| compound | symmetry | theory | ΔEf [eV per atom] | experiment |
|---|---|---|---|---|
| Hf3MoN6 | P1 | DFT-r2SCAN | -1.4 | - |
| ZnNbN | No. 25 | DFT-r2SCAN | -0.9 | - |
| Al2Ge | No. 11 | DFT-r2SCAN | 0.1 | - |
| FeNiSbAs | No. 11 | DFT-r2SCAN | -0.1 | - |
| Ba2SmMgN3 | C2/m | DFT-r2SCAN | -0.8 | - |
| La2PtGe | No. 11 | DFT-r2SCAN | -1.1 | - |
| MnP | No. 62 | DFT-PBEsol | -0.7 | formation enthalpy -27 kcal/mol, or -0.585 eV/atom (298 K) |
| Ga2O2(SeO3) | C2/m | r2SCAN+rVV10 | -1.6 | - |
| Na2Nb2Sb2O | No. 139 | DFT-r2SCAN | -0.9 | - |
| LiSn | No. 166 | DFT-r2SCAN | -0.3 | LiSn (ζ): formation enthalpy -70.2 kJ/mol |
| Zr3Nb2Sn2As | No. 87 | DFT-r2SCAN | -0.5 | - |
| Ba2Ag4O3 | No. 166 | DFT-r2SCAN | -1.1 | - |